4H-SiC, S replacing C paired with Ga replacing Si (S_{C}–Ga_{Si}), 4H host, defect with charge +1 and Cs point-group symmetry
functional: RPBE at r2SCAN's lattice
interatomic distance d_S–Si from the defect S, averaged over 3 adjacent Si atoms: 2.158 Å